Simulation summary

MnCd2O4 (Fmmm), under 2.5 GPa pressure
functional: LDA
highest spin moment of any atom: 2.582 Bohr magnetons

NiPbCl4 (C2/m), (100) plane strained biaxially by -1.5%
functional: PBE
highest spin moment of any atom: 1.472 Bohr magnetons

InNiFeLa2 (Pbam)
functional: PBE
highest spin moment of any atom: 1.940 Bohr magnetons

SrNiGeO4 (Pnma)
functional: r2SCAN
highest spin moment of any atom: 1.690 Bohr magnetons

NiRhCo2P2 (P-62m), under 5 GPa pressure
functional: PBE
highest spin moment of any atom: 0.296 Bohr magnetons

VMn3TlO6 (Cm)
functional: r2SCAN
highest spin moment of any atom: 4.430 Bohr magnetons

MnFeP2Se6, sheet, on the lattice of MnFeP2S6
functional: HSE06
highest spin moment of any atom: 4.353 Bohr magnetons

BiFe3Li2O8 (R-3m)
functional: PBE+U
highest spin moment of any atom: 4.300 Bohr magnetons